Crystal & Space group & Case & Method & Remark & net spin within the atom's Voronoi cell [electrons] \\
\hline
diamond cubic Si & Fd-3m, cubic & Pt at an interstitial site (Pt_i), charge +1, spin 1/2, about C2h symmetry, nucleus: Si with 4 Si at 2.32 to 2.60 Å and 1 Pt at 2.41 Å, 2.6 Å from the atom with the most spin, mean of 4 alike & r²SCAN on HSE06 geometries & probably depends on the cell's size & 0.020 \\
alpha-quartz SiO2 & P3221 & As on Si's site next to F on O's site, charge -1, spin 1/2, about C1 symmetry, nucleus: O with 1 Si at 1.58 Å and 1 As at 2.04 Å, 2.04 Å from the atom with the most spin & r²SCAN on HSE06 geometries & this charge is never the stable one & 0.074 \\
rutile SnO2 & P42/mnm, tetragonal & O monovacancy (V_O), charge +1, spin 1/2, about C2v symmetry, nucleus: Sn with 6 O at 2.05 to 2.08 Å, 3.78 Å from the atom with the most spin, mean of 2 alike & PBEsol on HSE06 geometries & - & 0.004 \\
4H-SiC & P63mc & Cl on C's site next to interstitial O, 4H polytype, charge 0, spin 1/2, on the quasi-cubic site of C, about Cs symmetry, nucleus: Si with 3 C at 1.85 Å, 1 Cl at 2.21 Å and 2 Si at 2.59 Å, with the most spin & DD-PBE0 on HSE06 geometries & - & 0.322 \\